DFT results

PBEsol at r2SCAN's lattice gives the (O(C)–O(C)) defect complex in cubic C (space group No. 227) (charge -1, Cs but nearly C2h symmetry) a mean distance from O to 2 C neighbours (for the defect's O with the shorter distance to its nearest C) of 1.384 Å and a mean distance from O to 2 C neighbours (for the defect's O with the longer distance to its nearest C) of 1.384 Å.